Task: estimate the RPBE//r2SCAN+rVV10 result for the ligand transfer F* + Ga(NMe2)3 → NMe2* + GaF(NMe2)2, which hands NMe2 to a top Zr atom (originally bonded to 6 F) on β-ZrF₄(100) surface (1.54 nm² supercell) (remark: r2SCAN+rVV10 missed its lab check on barriers; a lower path may exist; a more strongly bound state lies off this path).
Answer: overall activation barrier including product desorption (maximum energy increase from any state to a subsequent one) 0.81 eV

Task: estimate the r2SCAN+rVV10 on rescaled rev-vdW-DF2 geometries result for outward migration of sulfur at Ru(101̄1) (1.5 S atoms/nm², from the most stable site 2.15–4.3 Å below the surface to the most stable surface site) (remark: not checked against measurements; a host atom moved far off its site; the saddle leads to a state with a displaced host atom).
Answer: energy barrier for the entire pathway, neglecting zero-point vibrational energy 0.45 eV

Q: What does RPBE on rescaled rev-vdW-DF2 geometries give for O migration toward the interior of NiSi at its Ni/Si-terminated (010) facet (axes b < a < c, the most weakly bound atom of an adsorbed layer of 10.4 O atoms/nm² (6 per cell), with the others left on the surface, from its most stable site on the surface to that up to 2.15 Å deep) (remark: not checked against measurements; a whole plane shifted sideways, so it may depend on the slab's size)?
A: The energy barrier for the entire pathway, neglecting zero-point vibrational energy is 2.50 eV.

Task: estimate the rev-vdW-DF2//r2SCAN+rVV10 result for the etch step *OH + *OH → *O + H2O(g) (H2O forming from OH and a neighbouring OH; once the site has reacted with 2 HF) on bare rutile GeO2(110) (1.07 nm² cell) (remark: not checked against measurements; a better way to the gas may need less; sensitive to the slab's thickness; the initial surface may have a lower form).
Answer: overall Ea (max. rise from any state to a later one, incl. desorption) 3.02 eV

Task: estimate the rev-vdW-DF2 result for inward migration of atomic fluorine at the (111) surface of molybdenum (θ_F = 1.9 atoms/nm², lowest surface minimum → lowest subsurface minimum ≤ 2.15 Å deep) (remark: not checked against measurements).
Answer: energy barrier for the entire pathway, neglecting zero-point vibrational energy 5.75 eV, ΔE_ZPE (transition state minus initial state) -0.01 eV and attempt frequency ν0 (T = 300 °C) 2.7e+12 s⁻¹

Q: What does RPBE on rescaled rev-vdW-DF2 geometries give for S migration toward the interior of Ti₅Si₃ at its Si/Ti-terminated (0001) facet (θ_S = 2.1 atoms/nm², lowest surface minimum → lowest subsurface minimum ≤ 2.15 Å deep) (remark: not checked against measurements)?
A: The energy barrier for the entire pathway, neglecting zero-point vibrational energy is 2.99 eV.

Q: What does HSE06-D3(BJ)//r2SCAN+rVV10 give for the ligand transfer F* + SiCl(CH3)3 → Cl* + SiF(CH3)3, which hands Cl to a top Ga atom (originally bonded to 5 F) on GaF₃(011̄2) at its fivefold site (2.01 nm² supercell) (remark: r2SCAN+rVV10 missed its lab check on barriers; a lower path may exist; a more strongly bound state lies off this path; the ligand ends on another atom)?
A: The overall activation barrier including product desorption (maximum energy increase from any state to a subsequent one) is 0.77 eV.

Q: What does RPBE//r2SCAN+rVV10 give for the ligand transfer F* + GeCl4 → Cl* + GeFCl3, which hands Cl to a top In atom (originally bonded to 6 F) on InF₃ (011̄2) surface (1.17 nm² supercell) (remark: r2SCAN+rVV10 missed its lab check on barriers; a more strongly bound state lies off this path)?
A: The overall activation barrier including product desorption (maximum energy increase from any state to a subsequent one) is 0.87 eV.

Q: What does BEEF-vdW on rescaled rev-vdW-DF2 geometries give for outward N diffusion at stepped Rh(211) (N adlayer at 5.6 at./nm² (4 at./cell), only the most weakly held atom starting below the surface, from its energetically preferred site within a depth of 2.15 Å to its preferred surface site) (remark: not checked against measurements)?
A: The energy barrier for the entire pathway, neglecting zero-point vibrational energy is 0.25 eV.

Task: estimate the HSE06-D3(BJ)//r2SCAN+rVV10 result for the etch step *Zr + *OH + HF(g) + NH3(g) → *Zr-F + H2O(g) + NH3(g) (HF turning OH into H2O, with NH3 as the proton's relay) on m-ZrO₂(001) with a bridging OH density of 7.5 nm⁻² (cell area 1.07 nm²) (remark: not checked against measurements; a better way to the gas may need less; a higher saddle may lie on the way; a lower path may exist; the saddle covers only a later part of the step).
Answer: overall Ea (max. rise from any state to a later one, incl. desorption) 2.23 eV

Task: estimate the r2SCAN+rVV10 on rescaled rev-vdW-DF2 geometries result for outward diffusion of N at the Si-terminated C49-TiSi2(021) surface (axes a < c < b, 1.2 N atoms/nm², from its most stable site up to 2.37 Å deep to that on the surface) (remark: not checked against measurements; the real surface would probably be partly covered by its own adatoms).
Answer: energy barrier for the entire pathway, neglecting zero-point vibrational energy 0.95 eV

Q: What does HSE06-D3(BJ)//r2SCAN+rVV10 give for the reaction O-H* + TaCl5 → O-TaCl4* + HCl (first ligand exchange) on hydroxylated monoclinic-phase HfO₂ (1̄11), OH site density 2.3 per nm² terminal plus 2.3 per nm² bridging (1.31 nm² supercell) (remark: r2SCAN+rVV10 missed its lab check on barriers; other bonds change too; the path ends above the lowest product, and the step's own rise may be far lower; the saddle may be that of another motion)?
A: The effective energy barrier including the desorption step (largest climb from any state to any later state) is 1.92 eV.

Task: estimate the BEEF-vdW on rescaled rev-vdW-DF2 geometries result for N out-diffusion at the ferromagnetic Ni(111) surface (N adlayer at 4.2 at./nm² (2 at./cell), only the most weakly held atom starting below the surface, from its energetically preferred site within a depth of 2.15 Å to its preferred surface site) (remark: not checked against measurements; the saddle leads to a state with another adatom moved).
Answer: energy barrier for the entire pathway, neglecting zero-point vibrational energy 0.44 eV

Q: What does r2SCAN+rVV10 on rescaled rev-vdW-DF2 geometries give for outward N diffusion at stepped Ir(211) (N coverage 5.5 nm⁻² (4 per cell), least strongly bound atom, lowest-energy site at depth 2.15–4.3 Å → lowest-energy subsurface site at depth ≤ 2.15 Å, others stay on the surface) (remark: not checked against measurements)?
A: The energy barrier for the entire pathway, neglecting zero-point vibrational energy is 1.77 eV.

Q: What does HSE06-D3(BJ)//r2SCAN+rVV10 give for the etch step (*Si)3CH + OH(g) → (*Si)3C• + H2O(g) (OH• taking H) on 4H-SiC(000-1), with one H on each top C atom (0.98 nm² cell) (remark: this method missed its lab check on barriers; no saddle was found; on the hexagonally stacked one of this polytype's two terraces; semilocal DFT tends to lower or remove radicals' barriers)?
A: The overall activation barrier including product desorption (maximum energy increase from any state to a subsequent one) is 0.31 eV.

Task: estimate the rev-vdW-DF2//r2SCAN+rVV10 result for the reaction O-H* + Zr(NMe2)4 → O-Zr(NMe2)3* + HNMe2 (first ligand exchange) on β-phase Ga₂O₃(010) surface after hydroxylation, with areal densities of 5.8 nm⁻² for terminal OH and 5.8 nm⁻² for bridging OH (1.37 nm² supercell) (remark: r2SCAN+rVV10 missed its lab check on barriers; a barrierless path may exist; a surface atom is also pulled from its site; other bonds change too; the path ends above the lowest product, and the step's own rise may be far lower).
Answer: effective energy barrier including the desorption step (largest climb from any state to any later state) 0.84 eV

Q: What does r2SCAN+rVV10 on rescaled rev-vdW-DF2 geometries give for inward boron diffusion at ZrSi₂(021) (Si-terminated) (axes c < a < b, 1.6 B atoms/nm², from its most stable site up to 2.58 Å deep to that 2.58 to 5.16 Å deep) (remark: not checked against measurements; metastable, as a structure with a displaced host atom lies lower; the saddle leads to a state with a displaced host atom)?
A: The energy barrier for the entire pathway, neglecting zero-point vibrational energy is 1.36 eV.

Q: What does RPBE//r2SCAN+rVV10 give for the ligand transfer F* + SiCl3(CH3) → Cl* + SiFCl2(CH3), which hands Cl to a top Al atom (originally bonded to 2 O and 2 F) on amorphous Al₂O₃ with 7.2 F/nm² (1.11 nm² supercell) (remark: r2SCAN+rVV10 missed its lab check on barriers; a more strongly bound state lies off this path; one patch of a glass that a learned potential made; the barrier may be largely the molecule's release from another site; the surface is metastable, as it has a lower form)?
A: The overall activation barrier including product desorption (maximum energy increase from any state to a subsequent one) is 0.81 eV.

Task: estimate the BEEF-vdW on rescaled rev-vdW-DF2 geometries result for inward migration of atomic sulfur at the (110) surface of tantalum (θ_S = 1.6 atoms/nm², lowest surface minimum → lowest subsurface minimum ≤ 2.15 Å deep) (remark: not checked against measurements; the saddle leads to a state with a displaced host atom).
Answer: energy barrier for the entire pathway, neglecting zero-point vibrational energy 3.47 eV

Q: What does r2SCAN+rVV10 on rescaled rev-vdW-DF2 geometries give for hydrogen ingress at the θ-CuAl₂(001) surface with Al termination (1.4 × 10¹⁴ H atoms/cm², migration from the most favorable site no deeper than 2.15 Å to the most favorable one 2.15–5 Å deep) (remark: not checked against measurements)?
A: The energy barrier for the entire pathway, neglecting zero-point vibrational energy is 0.31 eV.

Task: estimate the rev-vdW-DF2 result for O migration toward the interior of TiSi at its Si/Ti-terminated (210) facet (axes b < c < a, the most weakly bound atom of an adsorbed layer of 10.3 O atoms/nm² (10 per cell), with the others left on the surface, from its most stable site up to 2.15 Å deep to that 2.15 to 4.3 Å deep) (remark: not checked against measurements).
Answer: energy barrier for the entire pathway, neglecting zero-point vibrational energy 2.80 eV, ΔE_ZPE (transition state minus initial state) -0.02 eV and attempt frequency ν0 (T = 300 °C) 6.8e+12 s⁻¹

Task: estimate the BEEF-vdW on rescaled rev-vdW-DF2 geometries result for inward diffusion of F at the Si-terminated TaSi2(10-12) surface (the most weakly bound atom of an adsorbed layer of 4.9 F atoms/nm² (5 per cell), with the others left on the surface, from its most stable site on the surface to that up to 2.15 Å deep) (remark: not checked against measurements).
Answer: energy barrier for the entire pathway, neglecting zero-point vibrational energy 3.87 eV

Task: estimate the BEEF-vdW on rescaled rev-vdW-DF2 geometries result for outward B diffusion at the Ni-terminated (100) facet of δ-Ni₂Si (b < a < c, B coverage 1.9 nm⁻², from the lowest-energy site at 2.15–4.3 Å depth to that at ≤ 2.15 Å) (remark: not checked against measurements; a host atom moved far off its site; metastable, as a structure with a displaced host atom lies lower; a whole plane shifted sideways, so it may depend on the slab's size).
Answer: energy barrier for the entire pathway, neglecting zero-point vibrational energy 0.44 eV